{"compound": "monoclinic Y8CoIr2", "space_group": "C2/m", "method": "DFT (r2SCAN)", "energy of formation [eV/atom]": -0.37}
{"compound": "orthorhombic Y2Ga2Al", "space_group": "Immm", "method": "DFT (r2SCAN)", "energy of formation [eV/atom]": -0.66}
{"compound": "tetragonal BiHfSnO6", "space_group": "P42nm", "method": "DFT (r2SCAN)", "energy of formation [eV/atom]": -2.16}
{"compound": "ScNi2Cu3", "space_group": "P6/mmm", "method": "DFT (r2SCAN)", "energy of formation [eV/atom]": -0.20}
{"compound": "monoclinic Cu5IrCl12", "space_group": "C2/m", "method": "r²SCAN+U+rVV10", "energy of formation [eV/atom]": -0.72}
{"compound": "cubic Rb4MgU3O12", "space_group": "Im-3m", "method": "DFT (r2SCAN)", "energy of formation [eV/atom]": -2.95}
{"compound": "orthorhombic FeRu6Al5", "space_group": "Immm", "method": "DFT (r2SCAN)", "energy of formation [eV/atom]": -0.61}
{"compound": "hexagonal neodymium perchlorate", "space_group": "P63/m", "method": "DFT (r2SCAN)", "energy of formation [eV/atom]": -0.58}
{"compound": "orthorhombic CaYSi2", "space_group": "Cmcm", "method": "DFT (r2SCAN)", "energy of formation [eV/atom]": -0.72}
{"compound": "hexagonal LaAgSn", "space_group": "P63/mmc", "method": "DFT (r2SCAN)", "energy of formation [eV/atom]": -0.71}
{"compound": "monoclinic Mn2Ga2Ge", "space_group": "C2/m", "method": "DFT (r2SCAN)", "energy of formation [eV/atom]": -0.09}
{"compound": "Mg3RhSn", "space_group": "Cmcm", "method": "DFT (r2SCAN)", "energy of formation [eV/atom]": -0.40}
{"compound": "HfBeSi", "space_group": "P63/mmc", "method": "DFT (r2SCAN)", "energy of formation [eV/atom]": -0.68}
{"compound": "monoclinic La6SiP2S3", "space_group": "C2/m", "method": "r²SCAN+rVV10", "energy of formation [eV/atom]": -2.01}
{"compound": "monoclinic BaMn6O12", "space_group": "C2/m", "method": "r²SCAN+U", "energy of formation [eV/atom]": -2.12}
{"compound": "Ag2PuCl6", "space_group": "Pnnm", "method": "r²SCAN+U", "energy of formation [eV/atom]": -1.42}
{"compound": "tetragonal La2MgPt4Zn3", "space_group": "P-4m2", "method": "DFT (r2SCAN)", "energy of formation [eV/atom]": -0.90}
{"compound": "monoclinic K3PaPu2Se6", "space_group": "C2/m", "method": "r²SCAN+rVV10", "energy of formation [eV/atom]": -1.77}
{"compound": "tetragonal Fe2RhAu", "space_group": "P4/mmm", "method": "DFT (r2SCAN)", "energy of formation [eV/atom]": -0.05}
{"compound": "Ba2SrNb5O15", "space_group": "P4/mbm", "method": "DFT (r2SCAN)", "energy of formation [eV/atom]": -3.13}
{"compound": "rhombohedral Li2PaUO6", "space_group": "R-3", "method": "DFT (r2SCAN)", "energy of formation [eV/atom]": -3.28}
{"compound": "orthorhombic LaNi4Ir", "space_group": "Cmmm", "method": "DFT (r2SCAN)", "energy of formation [eV/atom]": -0.32}
{"compound": "Bi4V2O11", "space_group": "P1", "method": "DFT (r2SCAN)", "energy of formation [eV/atom]": -1.81}
{"compound": "C6H14Cl2MnN2O4", "space_group": "P21", "method": "r²SCAN+rVV10", "energy of formation [eV/atom]": -0.63}
{"compound": "monoclinic Na2TiTe3O12", "space_group": "C2/m", "method": "DFT (r2SCAN)", "energy of formation [eV/atom]": -1.61}
{"compound": "hexagonal ScTiSnN", "space_group": "P63mc", "method": "DFT (r2SCAN)", "energy of formation [eV/atom]": -1.27}
{"compound": "orthorhombic ScTiIr", "space_group": "Pnma", "method": "DFT (r2SCAN)", "energy of formation [eV/atom]": -0.85}
{"compound": "monoclinic Ca8Pd2Cu", "space_group": "Cm", "method": "DFT (r2SCAN)", "energy of formation [eV/atom]": -0.24}
{"compound": "inverse perovskite Nd3SnN", "method": "r²SCAN+rVV10", "energy of formation [eV/atom]": -1.15}
{"compound": "rhombohedral CsRb(BF4)2", "space_group": "R-3m", "method": "DFT (r2SCAN)", "energy of formation [eV/atom]": -3.25}
{"compound": "trigonal CeGaSbO6", "space_group": "P-31c", "method": "DFT (r2SCAN)", "energy of formation [eV/atom]": -2.39}
{"compound": "trigonal AcGeSbO6", "space_group": "P-31c", "method": "DFT (r2SCAN)", "energy of formation [eV/atom]": -2.38}